Simulation summary

r2SCAN+rVV10 gives one Ag atom on free-standing monolayer 1H-WSe2 with O in place of one Se of the upper face (at the transition state for passing through) a distance of closest approach between Ag and Se atoms of 2.53 Å and a sheet deformation energy of 5.67 eV.